shorted FeCAP made of (001)-oriented Pca21 HfO2 and W(110) electrodes, 8 cation planes thick, bcc W strained to fit the film, abrupt single-domain model, polarization counted from cubic fluorite, with 1 O added for each outermost cation at its top interface, at the bottom electrode
functional: RPBE on r2SCAN+rVV10 geometries
remark: the same calculation in r2SCAN+rVV10 missed its lab check; includes any change in the interface's bonding
change in the electron barrier on polarization switching (pointing away from the electrode minus toward it): -0.52 eV